formula  system  functional  remark  electronic reaction energy [eV]  reaction free energy with each gas at 1 bar (200 °C) [eV]  reaction free energy with each gas at 1 bar (300 °C) [eV]  reaction free energy with each gas at 1 bar (400 °C) [eV]
reaction MoOF4(g) + 3 CH3CH2OH(g) → Mo(s) + 3 CH3CHO(g) + H2O(g) + 4 HF(g)  -  r²SCAN+rVV10//rev-vdW-DF2  this method missed its lab check, putting depositions too far uphill  4.33  1.19  0.61  0.03
reaction Ru(EtCp)(dmpd)(g) + 38 O3(g) → Ru(s) + 14 CO2(g) + 38 O2(g) + 10 H2O(g)  dmpd: 2,4-dimethylpentadienyl  r²SCAN+rVV10//rev-vdW-DF2  this method missed its lab check, putting depositions too far uphill  -146.22  -161.57  -164.90  -168.15